Simulation summary

r²SCAN run on InNi2Mg2 (C2/c) finished: width of hyperbolic range = 0.00 eV, mean interband ε2 from 800 to 2500 nm = 46
r²SCAN run on InZn2Sr3 (Cmmm) finished: width of hyperbolic range = 0.00 eV, mean interband ε2 from 800 to 2500 nm = 24